The neutral Br vacancy (Vac<sub>Br</sub>) (next to 1 Cd and 2 V) in a sheet of CdV<sub>2</sub>Br<sub>6</sub> (27-atom host supercell) was studied in hybrid DFT (HSE06) (remark: not the ground state; doubtful), where its electron affinity (EA) equals 5.99 eV. The (1 0 0) face of cobalt tellurite (CoTeO<sub>3</sub>) (Pnma) (12.0 Å thick layer) was studied in r2SCAN+rVV10 (remark: not the ground state), where its electron affinity (EA) equals 4.74 eV. Al<sub>2</sub>CaTe<sub>4</sub>(1 0 0) (I422) (16.0 Å thick layer) was studied in DFT-PBEsol, where its electron affinity (EA) equals 3.98 eV. Within DFT-PBEsol, the (100) surface of ZrSnS4 (P21) (12.5 Å film) is found to have an electron affinity (EA) of 5.93 eV. A neutral As-on-Sb antisite in a sheet of SbAsO3 (30-atom cell) was studied in DFT-PBEsol (remark: doubtful), where its electron affinity (EA) equals 2.07 eV. Within r2SCAN+D3(BJ)-ATM, MgSi<sub>2</sub>O<sub>5</sub>(0 0 1) (Cmcm) (14.4 Å thick layer) is found to have an electron affinity (EA) of 3.38 eV. Within HISS+SOC, an ultrathin sheet of Bi<sub>5</sub>SbS<sub>3</sub>Te<sub>6</sub> (Cm) (layer count 2) (remark: doubtful) is found to have an electron affinity (EA) of 5.00 eV. Within hybrid DFT (HSE06), GeSi<sub>2</sub>(1 1 0) (I4<sub>1</sub>/amd) (12.4-Å-thick slab passivated with hydrogen) is found to have an electron affinity (EA) of 3.53 eV. A sheet of P2WO8 (P-3m1) (1 layer) was studied in r2SCAN+rVV10, where its electron affinity (EA) equals 8.08 eV. Within hybrid DFT (HSE06), SnPb<sub>2</sub>S<sub>3</sub>(0 1 0) (Pmmn) (12.4 Å thick layer) is found to have an electron affinity (EA) of 2.80 eV. Within r2SCAN+D3(BJ)-ATM, the (11-20) surface of In2O3 (R-3) (5.5 Å film) is found to have an electron affinity (EA) of 5.18 eV. Measurements on In2O3 (Ia-3) find an electron affinity of 4.5 eV. Within HISS, Ga<sub>2</sub>SeTe<sub>2</sub>(0 1 0) (Cc) (7.0 Å thick layer) is found to have an electron affinity (EA) of 3.75 eV. Within hybrid DFT (HSE06), Ti<sub>2</sub>Ga<sub>2</sub>O<sub>7</sub>(0 1 0) (P2<sub>1</sub>/c) (4.9 Å thick layer) is found to have an electron affinity (EA) of 3.54 eV. Cd<sub>3</sub>Mg<sub>2</sub>SSe<sub>4</sub>(11-20) (R3m) (8.4 Å thick layer) was studied in DFT-PBEsol, where its electron affinity (EA) equals 4.09 eV. In<sub>4</sub>CdP<sub>4</sub>Se(11-20) (R3m) (6.3 Å thick layer) was studied in DFT-PBEsol, where its electron affinity (EA) equals 4.60 eV. Within HISS, HgTlLiTe<sub>2</sub>(0 0 1) (C2/m) (9.1 Å thick layer) is found to have an electron affinity (EA) of 3.24 eV. A sheet of NbTeI3 (P2/c) (1 layer) was studied in r2SCAN+D3(BJ), where its electron affinity (EA) equals 4.53 eV. A sheet of Na2PdCl6 (R-3) (4 layers) was studied in DFT (LDA), where its electron affinity (EA) equals 6.27 eV. Within hybrid DFT (HSE06), Bi<sub>2</sub>RuNaO<sub>6</sub>(0 0 1) (P2<sub>1</sub>/c) (4.0 Å thick layer) (remark: not the ground state) is found to have an electron affinity (EA) of 3.44 eV. OsSrO<sub>3</sub>(0 0 1) (C2/m) (16.4 Å thick layer) was studied in DFT (r2SCAN), where its electron affinity (EA) equals 4.14 eV. PtSr<sub>2</sub>H<sub>6</sub>(1 1 0) (Cmce) (5.1 Å thick layer) was studied in N12-SX, where its electron affinity (EA) equals 1.42 eV. EuLi<sub>2</sub>GeS<sub>4</sub>(1 0 0) (I-42m) (6.5 Å thick layer) was studied in DFT-PBEsol, where its electron affinity (EA) equals 4.00 eV. BiK<sub>2</sub>Rb(11-20) (P-6m2) (9.3 Å thick layer) was studied in DFT (r2SCAN), where its electron affinity (EA) equals 2.62 eV. An ultrathin sheet of Pt<sub>2</sub>ZrS<sub>6</sub> (C2/m) (layer count 2) was studied in HSE06+D3 (remark: doubtful: the cells may differ in a second way, such as a distortion that only some of them made, so their differences needn't come from the stated change), where its electron affinity (EA) equals 4.63 eV.